Simulation summary

hydroxylated monoclinic HfO2(-111), with 2.3 terminal OH and 2.3 bridging OH per nm², reaction O-H* + GaCl3 → O-GaCl2* + HCl (first ligand exchange), A_cell = 1.31 nm² by transition-state theory on rev-vdW-DF2//r2SCAN+rVV10 (remark: r2SCAN+rVV10 missed its lab check on barriers; a higher saddle may lie on the way; the products lie above the transition state) → lg(k/s⁻¹) for passage over the barrier from the adsorbed state at 100 °C -3.9, lg(k/s⁻¹) for passage over the barrier from the adsorbed state at 200 °C -0.5, lg(k/s⁻¹) for passage over the barrier from the adsorbed state at 300 °C 1.8, lg(k/s⁻¹) for passage over the barrier from the adsorbed state at 400 °C 3.3
α-quartz SiO2, Hf_Si-Sn_Si, charge -1, spin 1/2, about C1 symmetry, nucleus: O with 1 Si at 1.59 Å and 1 Sn at 2.06 Å, 2.06 Å from the atom with the most spin by HSE06 (remark: a lower, rearranged state exists) → PAW-sphere p spin population of the atom 0.142 electrons